Computed values

[r2SCAN+rVV10] Pt2SnBi3 (P21): atomic volume = 25 A^3/atom
[r2SCAN+U] KCaV2F9 (C2221): bulk modulus B = 45 GPa
[optB86b-vdW] Pb₃S₂Cl₂ (C2/m, No. 12): net magnetization = 0.0 Bohr magnetons per atom
[Meep, on r2SCAN] Al₈Fe₄Lu (I4/mmm, No. 139), gap: HSE06: mask-induced best-focus difference between two pitches = 10.8 nm, contrast of the reticle's dense line/space pattern = 91.2 %
[DFT (r2SCAN)] Mo₄Ti (R3̄m, No. 166): ρ = 9.19 g/cc, signed distance to the hull of all other phases (positive above) = -13 meV/atom, cohesive energy E_c = 5.58 eV per atom, density of states at the Fermi energy = 0.46 per eV per atom
[r2SCAN+rVV10] Ga₄HgAs₄S (I4̄, No. 82), (3 1 2) facet: surface energy per unit area = 0.7 J m-2
[r2SCANh] chalcopyrite silver aluminium telluride: theoretical VBM–CBM gap = 2.2 eV [experiment: band gap = 2.2 eV (chalcopyrite)]
[hybrid DFT (HSE06)] half-Heusler ScPtSb (F-43m): theoretical VBM–CBM gap = 0.9 eV